{"formula": "NbMn4Al8", "sg": "I4/mmm, tetragonal", "xc": "DFT-r2SCAN", "density ρ [g/cc]": 4.64, "energy relative to the most stable decomposition products [meV/atom]": 112, "cohesive energy per atom [eV/atom]": 3.95, "electronic DOS g(EF) [per eV per atom]": 0.55}
{"formula": "Sc3InHf2S10", "sg": "I4_1/amd, tetragonal", "xc": "r2SCAN+rVV10", "volume per atom [Å^3/atom]": 22.8}
{"formula": "NbCo", "sg": "Pm-3m, cubic", "xc": "DFT-r2SCAN", "magnetic moment [μB per atom]": 0.93}
{"formula": "Sb2B9N9", "sg": "P321, trigonal", "case": "(11-22) surface", "xc": "r2SCAN+rVV10", "remark": "may be polar", "surface formation energy [J/m²]": 2.12}
{"formula": "In2Ge3Sb2", "sg": "Pm, monoclinic", "case": "spin polarisation off", "xc": "r2SCAN+rVV10", "formation energy [eV/atom]": -0.05}
{"formula": "platinum monoboride", "sg": "P6_3/mmc, hexagonal", "xc": "DFT-PBEsol", "magnetic moment [μB per atom]": 0.00}
{"formula": "Cr3GeC", "sg": "Cmcm, orthorhombic", "case": "double counting: fixed, bands: pbesol, kelvin: 600", "xc": "PBEsol+DMFT at 600 K with a fixed double counting, paramagnetic", "paramagnetic DMFT band gap [eV]": 0.0, "DMFT mass enhancement": 1.70, "Sommerfeld coefficient γ per formula unit from DMFT [mJ/(mol K²)]": 24.2, "largest PM-state long-lived site magnetic moment along one axis calculated with DMFT [Bohr magnetons]": 0.80, "largest instantaneous local magnetic moment along one axis from DMFT [Bohr magnetons]": 2.11}
{"formula": "In3SnGeBiAs2", "sg": "R3m, rhombohedral", "xc": "DFT-r2SCAN", "volume per atom [Å^3/atom]": 31.0}
{"formula": "RuReO4", "sg": "Pnc2, orthorhombic", "xc": "DFT-r2SCAN", "volume per atom [Å^3/atom]": 10.3}
{"formula": "C2S", "sg": "Pc, monoclinic", "case": "(010) surface", "xc": "DFT-r2SCAN", "surface formation energy [J/m²]": 1.20}
{"formula": "Mg3B2Te6", "sg": "R-3c, rhombohedral", "xc": "diffusion Monte Carlo on cohesion (with LDA's fixed nodes)", "diffusion Monte Carlo cohesive energy [eV/atom]": 3.08}
{"formula": "nickel metasilicate", "sg": "P-62m, hexagonal", "case": "spin polarisation off", "xc": "r2SCAN+U+rVV10", "incompressibility [GPa]": 49}
{"formula": "Ga4Sb2O9", "sg": "Pbam, orthorhombic", "xc": "DFT-r2SCAN", "magnetic moment [μB per atom]": 0.00}
{"formula": "diboron trisulfide", "sg": "R3, rhombohedral", "xc": "DFT-HSE06", "theoretical energy gap [eV]": 3.49, "expt.": "B2S3 (phase not stated): band gap 3.7 eV"}
{"formula": "CuSnP", "sg": "P3m1", "xc": "r2SCAN+rVV10", "formation energy [eV/atom]": 0.11}
{"formula": "Ga(CO3)F", "sg": "Pnnm, orthorhombic", "xc": "r2SCAN+rVV10", "density ρ [g/cc]": 3.74, "energy relative to the most stable decomposition products [meV/atom]": 40, "cohesive energy per atom [eV/atom]": 5.26}